First-principles data

| formula | case | functional | remark | result |
|---|---|---|---|---|
| amorphous In-Ga oxide (In:Ga = 1:5) | O atom (bonded to 3 Ga; 1.82 Å from the defect) at an O vacancy holding one H (charge +1; as H on metal; the missing O was bonded to 3 Ga; nearest metals Ga at 1.8 Å, Ga at 2.0 Å, Ga at 2.1 Å, Ga at 3.1 Å and Ga at 3.6 Å) | r2SCAN meta-GGA | such values missed their lab check; a learned potential made the glass | ¹⁷O quadrupolar coupling constant C_Q 5.79 MHz; η_Q 0.45 |
| amorphous InGaO_x (In/Ga = 1/2) | O atom (bonded to 1 In and 3 Ga; 2.51 Å from the defect) at an O vacancy (charge +2; the missing O was bonded to 2 In and 2 Ga; nearest metals In at 2.0 Å, Ga at 2.3 Å, Ga at 2.4 Å, In at 2.5 Å and In at 3.5 Å) | HSE06 on r2SCAN geometries | such values missed their lab check; a learned potential made the glass | ¹⁷O quadrupolar coupling constant C_Q -2.23 MHz |
| amorphous In-Zn oxide (In:Zn = 2:1) | O atom (bonded to 3 In; 3.52 Å from the defect) at interstitial H (charge -1; as H on metal; nearest metals In at 1.7 Å, Zn at 1.8 Å, In at 2.1 Å, In at 3.3 Å and In at 3.4 Å) | HSE06 on r2SCAN geometries | such values missed their lab check; a learned potential made the glass; usually not the lowest form at this charge | ¹⁷O quadrupolar coupling constant C_Q 4.72 MHz |
| InGaZnO4 (amorphous, low density, 5.24 g/cm³) | O atom (bonded to 2 Ga and 1 Zn; 3.08 Å from the defect) at interstitial H (charge +1; as a hydroxyl; nearest metals Zn at 2.5 Å, Zn at 2.6 Å, Ga at 3.3 Å, Zn at 3.4 Å and In at 3.4 Å) | r2SCAN meta-GGA | such values missed their lab check; a learned potential made the glass; includes a lasting rearrangement of the glass | ¹⁷O quadrupolar coupling constant C_Q 5.74 MHz; η_Q 0.47 |
| amorphous In-Ga-Zn oxide (In:Ga:Zn = 1:3:2) | O atom (bonded to 1 Ga and 3 Zn at 1.89 to 2.35 Å), defect-free, quenched sample 6 | HSE06 on r2SCAN geometries | such values missed their lab check; a learned potential made the glass | ¹⁷O quadrupolar coupling constant C_Q 3.52 MHz |
| amorphous In-Ga-Zn oxide (In:Ga:Zn = 1:2:1) | O atom (bonded to 3 Ga; 3.62 Å from the defect) at an O vacancy holding one H (charge +1; as H on metal; the missing O was bonded to 1 In, 1 Ga and 1 Zn; nearest metals Ga at 1.8 Å, Zn at 2.3 Å, In at 2.6 Å, Ga at 3.2 Å and Zn at 3.3 Å) | LAK on r2SCAN geometries | such values missed their lab check; a learned potential made the glass | ¹⁷O quadrupolar coupling constant C_Q 4.79 MHz |
| In-Ga-Zn oxide (amorphous, 1:4:1 metal atomic ratio) | O atom (bonded to 1 In and 2 Ga; 3.76 Å from the defect) at an O vacancy holding one H (charge +1; as H on metal; the missing O was bonded to 1 In and 2 Ga; nearest metals Ga at 2.1 Å, In at 2.5 Å, Ga at 2.6 Å, Ga at 3.2 Å and Ga at 3.4 Å) | r2SCAN meta-GGA | such values missed their lab check; a learned potential made the glass | ¹⁷O quadrupolar coupling constant C_Q 5.29 MHz; η_Q 0.05 |
| In-Ga-Zn oxide (amorphous, 2:3:1 metal atomic ratio) | O atom (neighbours Ga at 1.84 Å (which has 4 O), In at 2.17 Å (5 O), In at 2.44 Å (6 O), In at 2.49 Å (5 O); 2.49 Å from the defect) at an O vacancy with one H 2.1 Å away (charge -1; as H on metal; the missing O was bonded to 1 In and 2 Ga; the metals nearest to the vacant site are Ga at 1.6 Å, Ga at 1.6 Å, In at 2.3 Å, Ga at 3.5 Å and Ga at 3.8 Å) | HSE06 on r2SCAN geometries | such values missed their lab check; a learned potential made the glass; metals trap two of the electrons, and in HSE06 such forms are almost never as stable as charge +1 | ¹⁷O quadrupolar coupling constant C_Q 3.18 MHz; η_Q 0.60 |
| In-Ga-Zn oxide (amorphous, 3:2:1 metal atomic ratio) | O atom (bonded to 1 In and 2 Ga at 1.84 to 2.23 Å), pristine, quenched model 4 | HSE06 on r2SCAN geometries | such values missed their lab check; a learned potential made the glass | ¹⁷O quadrupolar coupling constant C_Q 4.29 MHz |
| amorphous Ga-Zn oxide (Ga:Zn = 5:1) | O atom (bonded to 2 Ga and 1 Zn; 3.09 Å from the defect) at interstitial H (charge -1; as H on metal; nearest metals Ga at 1.6 Å, Ga at 2.7 Å, Ga at 3.2 Å, Ga at 3.2 Å and Zn at 3.4 Å) | HSE06 on r2SCAN geometries | such values missed their lab check; a learned potential made the glass; usually not the lowest form at this charge; includes a lasting rearrangement of the glass | ¹⁷O quadrupolar coupling constant C_Q 6.28 MHz |
| amorphous InZnO_x (In/Zn = 5/1) | O atom (bonded to 3 In at 2.09 to 2.25 Å), pristine, quenched model 5 | HSE06 on r2SCAN geometries | such values missed their lab check; a learned potential made the glass | ¹⁷O quadrupolar coupling constant C_Q 3.87 MHz |
| amorphous In-Ga-Zn oxide (In:Ga:Zn = 2:1:3) | O atom (bonded to 3 In and 1 Zn; 3.06 Å from the defect) at an O vacancy holding one H (charge -1; as H on metal; the missing O was bonded to 2 In and 2 Zn; nearest metals In at 2.2 Å, In at 2.3 Å, Zn at 2.4 Å, Ga at 2.9 Å and Zn at 3.0 Å) | HSE06 on r2SCAN geometries | such values missed their lab check; a learned potential made the glass; it may ionize in a larger cell; metals trap two of the electrons, and in HSE06 such forms are almost never as stable as charge +1 | ¹⁷O quadrupolar coupling constant C_Q 2.46 MHz |
| amorphous GaZnO_x (Ga/Zn = 2/1) | O atom (bonded to 2 Ga and 1 Zn; 3.56 Å from the defect) at interstitial H (charge -1; as a hydroxyl; nearest metals Ga at 2.4 Å, Zn at 2.5 Å, Zn at 3.1 Å, Ga at 3.1 Å and Zn at 3.2 Å) | HSE06 on r2SCAN geometries | such values missed their lab check; a learned potential made the glass; it may ionize in a larger cell; metals trap two of the electrons | ¹⁷O quadrupolar coupling constant C_Q 5.44 MHz |
| In-Ga-Zn oxide (amorphous, 3:1:2 metal atomic ratio) | O atom (bonded to 1 In, 1 Ga and 2 Zn; 3.06 Å from the defect) at an O vacancy holding two H (charge +2; as one H on metal and a hydroxyl; the missing O was bonded to 1 In and 2 Zn; nearest metals Zn at 1.9 Å, Zn at 2.0 Å, In at 2.1 Å, In at 3.3 Å and Ga at 3.4 Å) | LAK on r2SCAN geometries | such values missed their lab check; a learned potential made the glass; the sign means little, as η is near 1 | ¹⁷O quadrupolar coupling constant C_Q -1.93 MHz |
| amorphous In-Ga-Zn oxide (In:Ga:Zn = 5:1:3) | O atom (bonded to 2 In and 1 Zn at 1.91 to 2.02 Å), defect-free, quenched sample 5 | HSE06 on r2SCAN geometries | such values missed their lab check; a learned potential made the glass | ¹⁷O quadrupolar coupling constant C_Q 6.00 MHz |
| In-Ga-Zn oxide (amorphous, 5:1:6 metal atomic ratio) | O atom (bonded to 2 In and 1 Zn; 2.63 Å from the defect) at interstitial H (charge -1; as a hydroxyl; nearest metals Zn at 2.5 Å, Zn at 2.6 Å, Ga at 2.7 Å, In at 2.7 Å and In at 2.8 Å) | r2SCAN meta-GGA | such values missed their lab check; a learned potential made the glass; it may ionize in a larger cell; metals trap two of the electrons, and in HSE06 such forms are almost never as stable as charge +1; includes a lasting rearrangement of the glass | ¹⁷O quadrupolar coupling constant C_Q 4.72 MHz; η_Q 0.33 |